DFT results

Within PBEsol against the same mixture, IrSb (P63/mmc) (compare: mixture) is found to have a formation energy with respect to competing phases (PBEsol) of 110 meV/atom. Within PBEsol against the same mixture, Sn5Ca2Sb (P4/mmm) (compare: mixture) is found to have a formation energy with respect to competing phases (PBEsol) of -18 meV/atom. Within PBEsol against the same mixture, Ho2CrO6 (C2/c) (compare: mixture) is found to have a formation energy with respect to competing phases (PBEsol) of -1 meV/atom. dilithium hydrogen phosphate (Li2HPO4) (Pmn21) (compare: mixture) was studied in PBEsol against the same mixture, where its formation energy with respect to competing phases (PBEsol) equals 36 meV/atom. MgCa3Li8F16 (P4/nmm) (compare: mixture) was studied in PBEsol against the same mixture, where its formation energy with respect to competing phases (PBEsol) equals 29 meV/atom. Li2ZnGe3 (Pna21) (compare: mixture) was studied in PBEsol against the same mixture, where its formation energy with respect to competing phases (PBEsol) equals 10 meV/atom. Within PBEsol against the same mixture, CuZr2Sb3 (P-4m2) (compare: mixture) is found to have a formation energy with respect to competing phases (PBEsol) of 65 meV/atom. Tl3Sr (Pm-3m) (compare: mixture) was studied in PBEsol against the same mixture, where its formation energy with respect to competing phases (PBEsol) equals 7 meV/atom. BiPtLi2 (F-43m) (compare: mixture) was studied in PBEsol against the same mixture, where its formation energy with respect to competing phases (PBEsol) equals -11 meV/atom. Within PBEsol against the same mixture, NiAs-type palladium monotelluride (compare: mixture) is found to have a formation energy with respect to competing phases (PBEsol) of 2 meV/atom. Within PBEsol against the same mixture, PdY5Te4 (R-3m) (compare: mixture) is found to have a formation energy with respect to competing phases (PBEsol) of 56 meV/atom. Within PBEsol against the same mixture, TiSiS (P4/nmm) (compare: mixture) is found to have a formation energy with respect to competing phases (PBEsol) of -2 meV/atom.